DFT results

At the r2SCAN meta-GGA level, Ta3HfC4 in Pm-3m shows a shear modulus of 227.7 GPa and a Young's modulus of 551 GPa.